SnLi2N2 (#164), (10-11)-oriented surface, slab thickness = 5.0 Å | HSE06@PBE | ionization potential 3.94 eV
Ge2N2O (#36), (010)-oriented surface, slab thickness = 11.7 Å | HSE06@PBE | ionization potential 7.52 eV
α-cristobalite SiO2 (#92), (100)-oriented surface, slab thickness = 10.1 Å | MS2 | ionization potential 6.86 eV; vs experimental value: SiO2 (amorphous): ionisation energy 9.4 eV
hexagonal-diamond Ge (#194), (10-10)-oriented surface, 13.9 Å thick hydrogen-passivated film | HSE | ionization potential 4.60 eV